{"formula": "diamond-cubic Ge", "case": "substitutional B atom, at the measured lattice, charge -1, Td symmetry, local vibrational mode: the only one, 3-fold degenerate", "xc": "r2SCAN", "Δω_harm (¹¹B→¹⁰B at defect B) [cm^-1]": 24.2}